Calculated properties

| Crystal | Case | Theory | Remark | Result |
|---|---|---|---|---|
| wet chemical oxidation of the Si-Si bond in silicon (cluster model SiH(SiH3)2-SiH3) by aqueous HO2⁻ | microsolvated by 6 additional H2O, c(etchant) = 1 mol/L, oxidation in multiple steps | PBE0-D3(BJ)/SMD//B3LYP-D4 | this method missed its lab check; the change with temperature is unreliable | log10 of the Eyring rate constant per bond (s⁻¹) at 80 °C and 1 M etchant 3.0 |
| the aqueous cleavage of the Si-N bond of SiF3-NHCH3 (a cluster model of SiCN) by water (helped by H3PO4) | 3 further explicit waters, etchant at 1 mol/L, associative path | PBE0-D3(BJ)/SMD//B3LYP-D4 | this method missed its lab check; the change with temperature is unreliable; ωB97M-V's Si-N barriers are far below those from measured etch rates | log10 of the Eyring rate constant per bond (s⁻¹) at 80 °C and 1 M etchant 5.1; log10 of the Eyring rate constant per bond (s⁻¹) at 160 °C and 1 M etchant 7.0 |
| the aqueous cleavage of the Si-B bond of SiH2(OH)-BH3⁻ (a cluster model of boron-doped silicon) by water (helped by NH3) | 3 further explicit waters, etchant at 1 mol/L, direct path with no adduct | DLPNO-CCSD(T)/CBS//B3LYP-D4 plus ωB97M-V/SMD solvation | this method missed its lab check; the change with temperature is unreliable | log10 of the Eyring rate constant per bond (s⁻¹) at 80 °C and 1 M etchant -11.2 |
| aqueous cleavage of the Si-O bond of SiF-O at a corner of the cube Si8O12, whose other corners bear H (a cluster model of SiO2) by HF | with 3 extra explicit water molecules and 1 M etchant, via an associative route | ωB97M-V/C-PCM//B3LYP-D4 | this method missed its lab check; the change with temperature is unreliable | log10 of the Eyring rate constant per bond (s⁻¹) at 80 °C and 1 M etchant -0.2 |
| Ge–N bond scission by H3PO4(aq) in the GeF3-NHGe(OH)3 cluster model of an oxidized Ge nitride surface | with 3 extra explicit water molecules and 1 M etchant, via an associative route | LC-ωPBE-D3(BJ)/SMD//B3LYP-D4 | this method missed its lab check; the change with temperature is unreliable | log10 of the Eyring rate constant per bond (s⁻¹) at 80 °C and 1 M etchant 3.3; log10 of the Eyring rate constant per bond (s⁻¹) at 160 °C and 1 M etchant 5.2 |
| aqueous scission of the Si-Si bond in SiH(OH)-Si by HF2⁻ together with NH4⁺ on the edge of a 10-atom silicon cage terminated with H, a cluster model of Si (100) | 3 additional explicit water molecules, 1 M preassociated etchant, associative pathway | LC-ωPBE-D3(BJ)/SMD//B3LYP-D4 | this method missed its lab check; the change with temperature is unreliable | log10 of the per-bond transition state theory rate in s⁻¹ at 80 °C with 1 M preformed etchant complex -1.5 |
| the aqueous cleavage of the Zn-Se bond of Zn(OH)(H2O)2-SeH (a cluster model of ZnSe) by H3PO4 | 3 further explicit waters, etchant at 1 mol/L, a path on which the metal first binds the new group | ωB97M-V/C-PCM//B3LYP-D4 | this method missed its lab check; the change with temperature is unreliable; the metal has fewer neighbors than in many solids, so may react far more easily than its film; the metal may hold too few waters; ωB97M-V's barriers on metals are below measured ones | log10 of the Eyring rate constant per bond (s⁻¹) at 80 °C and 1 M etchant 6.0; log10 of the Eyring rate constant per bond (s⁻¹) at 160 °C and 1 M etchant 7.4 |
| aqueous oxidation of the Si-H bond of SiH-H on an edge of a ten-atom cage cut from silicon and capped with H, as on a (100) face (a cluster model of silicon) by H2SO5 | concerted oxidation pathway, 3 extra explicit waters, 1 mol L⁻¹ pre-associated etchant | ωB97M-V/C-PCM//B3LYP-D4 | this method missed its lab check; the change with temperature is unreliable; B3LYP-D4 and ωB97M-V disagree, so the saddle may be misplaced; probably too high, as this functional overestimates saddles with a long O-O bond | log10 of the per-bond transition state theory rate in s⁻¹ at 80 °C with 1 M preformed etchant complex -11.1; log10 of the per-bond transition state theory rate in s⁻¹ at 130 °C with 1 M preformed etchant complex -9.2 |
| oxidative attack of H2O2 together with NH3 on the Si–Si bond of the silicon model cluster SiHF2-SiH3 in water | multi-step oxidation pathway, 3 extra explicit waters, 1 mol L⁻¹ pre-associated etchant | r2SCAN-D4/SMD//B3LYP-D4 | this method missed its lab check; the change with temperature is unreliable | log10 of the per-bond transition state theory rate in s⁻¹ at 80 °C with 1 M preformed etchant complex 7.9 |
| aqueous Ge-Si scission with NH2O⁻ as the etching species (GeH3-SiH3 cluster for SiGe) | 3 extra explicit H2O, [etchant] = 1 M, direct route, no adduct | r2SCAN-D4/SMD//B3LYP-D4 | this method missed its lab check; the change with temperature is unreliable; ωB97M-V's barriers for Ge and SiGe are far above those from measured etch rates | log10 of the Eyring rate constant per bond (s⁻¹) at 80 °C and 1 M etchant -5.6 |
| reaction SiF3-OHf(OH)3 + HF (aqueous Si–O cleavage, Hf silicate cluster model) | with 3 extra explicit water molecules and 1 M etchant, via an associative route | ωB97M-V/C-PCM//B3LYP-D4 | this method missed its lab check; the change with temperature is unreliable; the metal has fewer neighbors than in many solids, so may react far more easily than its film; the metal may hold too few waters; forms with a further bridge, which can be much lower, were left out | log10 of the Eyring rate constant per bond (s⁻¹) at 80 °C and 1 M etchant 7.2 |
| aqueous-phase reaction of F⁻ with SiF3-SiH2SiH3 (Si cluster model) that breaks the Si-Si bond | with 3 extra explicit water molecules and 1 M etchant, via an associative route | DLPNO-CCSD(T)/CBS//B3LYP-D4 plus ωB97M-V/SMD solvation | this method missed its lab check; the change with temperature is unreliable | log10 of the Eyring rate constant per bond (s⁻¹) at 80 °C and 1 M etchant 1.4 |